First-principles data

Sr₂SbAs₅ (Cm, #8) by HISS (remark: doubtful) -> direction-averaged hole mass mh (harmonic mean) 0.449 m0
Al₂Ga₂N₃P (Cmm2, #35) by M11-L (remark: doubtful) -> direction-averaged hole mass mh (harmonic mean) 0.453 m0